Calculated properties

DFT-PBEsol gives Li3ClIBr (Cc) (remark: doubtful) a hole mass (harmonic mean over directions) of 1.528 m_e.